Compound  Symmetry  Case  Theory  Total magnetic moment per atom [μB/atom]
K2FeGeTe4  I-42m  +0.5% uniaxial strain along [001]  r2SCAN  0.5
FeRhF6  R-3  -  PBEsol  0.6
TiNb2CN2  P3m1  -  BEEF-vdW  0.1
CuV2O6  P-1  -  PBEsol+U  0.1